Calculated properties

| Crystal | Space group | Theory | Mass per unit volume [g/cm3] | Energy relative to competing phases [meV atom⁻¹] | Density of states at the Fermi energy [per eV per atom] |
|---|---|---|---|---|---|
| NdGeC$_{6}$ | P6/mmm | r²SCAN+D4 | 5.00 | 69 | 0.18 |